formula; symmetry; method; width of the hyperbolic range of photon energy [eV]; chroma C*; lightness L*; redness a*; yellowness b*; least plasma energy over polarisations [eV]
MgPdAl; P-62m; r2SCAN; 0.00; 14; 86; 0.00; 14; 4.87